Calculated properties

With B3LYP-D4/C-PCM with 12 explicit outer waters, we obtain for [Sn(C₂H₄NO₂)(OH)(H₂O)] dissolved in water (seesaw, singlet, ligand bound by 1 amine N and 1 carboxyl O; ligand, in any protonation state: glycinate) a dav(Sn–N_amine) of 2.312 Å, an average Sn–O bond distance for coordinated carboxy groups of 2.365 Å, a mean Sn–O(hydroxo) distance of 2.128 Å, a mean Sn–O(H2O) bond length of 2.498 Å, a number of hydrogen bonds donated to outer-sphere water molecules of 4 and a hydrogen-bond number NHB (donor: outer waters, acceptor: solute) of 5.